When rhombohedral Ba2PCl (No. 166) (+1.5% (10-10) biaxial strain) is calculated with revTPSS, the calculated minimum direct band gap is 1.132 eV. We ran DFT (r2SCAN) on orthorhombic GeSiO4 (No. 20) (uniaxial [001] strain of +2%, laterally clamped) and found that its calculated minimum direct band gap is 4.869 eV.